Computed values

With r²SCAN+rVV10, we obtain for antimony cluster (n = 5) on a monolayer MoSe₂ support (most stable horizontal arrangement) a closest Sb···Sb contact within the cluster of 2.67 angstrom, a nearest-neighbor distance to a surface Se atom of 3.57 angstrom, a cluster charge by Bader (QTAIM) partitioning of 0.12 e, a Hirshfeld-partitioned net spin moment on the supported cluster of 0.9 μ_B and a binding energy of the cluster to the surface, relative to the free cluster in the same frozen geometry (positive if bound) of 0.96 eV.
Calculations on Sb_6 supported on Si(100)(2×1)-H, two H per dimer (one on each dimer atom) (lowest-energy 3D or upright configuration) with r²SCAN+rVV10 yield a closest Sb···Sb contact within the cluster of 2.84 angstrom, a nearest-neighbor distance to a surface H atom of 2.74 angstrom, a cluster charge by Bader (QTAIM) partitioning of 0.10 e, a Hirshfeld-partitioned net spin moment on the supported cluster of 0.0 μ_B and a binding energy of the cluster to the surface, relative to the free cluster in the same frozen geometry (positive if bound) of 0.83 eV.
With r²SCAN+rVV10, we obtain for a 5-atom Sb cluster on Ru(0001), with a quarter layer of O in hcp hollows (2×2) (lowest flat-lying form) (remark: the slab's magnetism may be an artefact) a closest Sb···Sb contact within the cluster of 2.94 angstrom, a nearest-neighbor distance to a surface Ru atom of 2.57 angstrom, a cluster charge by Bader (QTAIM) partitioning of 1.48 e, a Hirshfeld-partitioned net spin moment on the supported cluster of 0.0 μ_B and a binding energy of the cluster to the surface, relative to the free cluster in the same frozen geometry (positive if bound) of 12.92 eV.